With r2SCAN+rVV10, we obtain for a gain peak (mostly the Si-H stretch of SiH bonded to three Si) in the infrared difference spectrum (after less before, reacting groups only, field normal to the surface, 20 cm-1 line width) of the step O-H* + HfCl4 → O-HfCl3* + HCl on Si(100)-(2×1), with one OH and one H on each dimer, and every OH on the same side of the row (1.2 nm² cell) (remark: not checked against measurements; this method's intensities are noisy on Si and Ge, and weak ones by twofold or more; the product may have lower forms) a height-matched single-line IR intensity gained per simulation cell of 6.2 km/mol.